IrTe2/3C-SiC (110) by DFT (r2SCAN) → interface energy per unit area 1.99 J/m2
La on AlGaN2(000-1) by DFT (r2SCAN) → interface energy per unit area -0.87 J/m2
PtTe/4H-SiC (0001) by DFT (r2SCAN) → interface energy per unit area 0.70 J/m2
Y3Ge5/diamond (110) by DFT (r2SCAN) → interface energy per unit area 3.71 J/m2